First-principles data

| Crystal | Symmetry | System | Method | Theoretical band gap [eV] | lab value |
|---|---|---|---|---|---|
| thortveitite-type Y2Si2O7 | - | - | HSE | 6.61 | - |
| orthorhombic LiMgAu2 | Cmmm, No. 65 | - | HSE03 | 0.00 | - |
| orthorhombic BaCu2HfS4 | I222, No. 23 | uniaxial [100] strain of +2.4% | DD-RSH-CAM | 2.97 | - |
| tetragonal Sr4ZnIn | P4/mmm, No. 123 | uniaxial [001] strain of +2.4% | GGA-PBEsol | 0.00 | - |
| GaN | - | uniaxial [1-100] strain of -2.4% | HSE | 3.14 | unstrained GaN (wurtzite, P63mc): band gap = 3.39 eV (298 K) |
| trigonal CsTiO6I | P312, No. 149 | biaxial ε∥ = -3%, (0001) plane | GGA-PBEsol | 2.25 | - |
| Ta2MoPd | Fm-3m | on the lattice of Hf2MoPd | HSE | 0.00 | - |
| HfTi2SiC4 | P3m1 | - | HISS+SOC | 1.64 | - |
| Mg2Sc2Cd3Zn | P-4m2 | - | HSE | 0.00 | - |
| orthorhombic Ba2Pt2Zn | Immm, No. 71 | - | GGA-PBEsol | 0.00 | - |
| orthorhombic Pb3GeS3Se | Pmmm, No. 47 | - | mBEEF | 0.33 | - |
| tetragonal Ca2AgGa | P4/mmm, No. 123 | - | HSE | 0.00 | - |
| CuF3 | P6322 | -2% biaxial strain in the (10-10) plane | BLYP+D3(BJ) | 0.00 | - |
| ScPSe3 | P21/m | - | HSE | 0.78 | - |
| rhombohedral Hf2V3Co | R-3m, No. 166 | uniaxial [11-20] strain of -2% | GGA-PBEsol | 0.00 | - |
| trigonal InAl2N3 | P-3m1, No. 164 | at 1.5 GPa | ωB97X | 8.73 | - |